MnCoSi2 [P21]
functional: r2SCAN
elastic constant (C46): 15.8 GPa

chromium sulfide bromide [No. 59]
functional: r²SCAN+rVV10
mean spins with what they induce (Cr): 3 μB

La3In5 [No. 63]
functional: r2SCAN
density: 6.95 g/cm³

Pd5AlSb [No. 123]
functional: r2SCAN
bulk modulus: 158 GPa